Calculated properties

HSE06 ΔSCF on r²SCAN+rVV10 geometries gives a surface Hf atom (bonded to 4 O, and to 2 F of the adsorbate; 0.8 Å below the adsorbate-free surface's top heavy atom) beside reacted WF6 (split into F5OW (with O from the slab, on Hf) and F (on Hf)) on bare monoclinic-phase HfO₂ (001) substrate (coverage = 0.95/nm2) (remark: its lab check passed, but had no case like this; the surface is metastable, as it has a lower form; its calibration, in a metal, may not carry over; other products may be lower; less sure for a transition metal in a compound) an EB(Hf 4f7/2) (adsorbate-free surface E_vac = 0, calibrated to one experimental line) of 22.39 eV.